Calculated properties

We ran PBE0-D3(BJ)//ωB97X-D3(BJ) on the gas-phase dissociative electron attachment e⁻ + Mg(SiMe3)2 → Mg(SiMe3) + SiMe3⁻ (remark: not checked against measurements) and found that its thermochemical reaction threshold ΔE(0 K) is 1.45 eV.
We ran r2SCAN-D4//ωB97X-D3(BJ) on the gas-phase dissociative electron attachment e⁻ + Fe(CO)4(NCMe) → Fe(CO)3(NCMe)⁻ (rearranged) + CO (NCMe: acetonitrile) (remark: not checked against measurements; the double hybrid and the other functionals disagree) and found that its thermochemical reaction threshold ΔE(0 K) is -0.60 eV.